We ran DFT-r2SCAN on Sc₆AlInN₈ (space group Cm) and found that its CBM effective mass is 0.35 m0.
We ran DFT-PBE on Mg3ZnSe4 (space group P-43m) and found that its CBM effective mass is 0.17 m0.
We ran DFT-PBEsol on HfZrO₄ (space group I-4m2) and found that its CBM effective mass is 0.62 m0.
We ran rev-vdW-DF2 on a 2D sheet of BAs (space group P6₃/mmc) (thickness of 2 layers) and found that its CBM effective mass is 0.05 m0.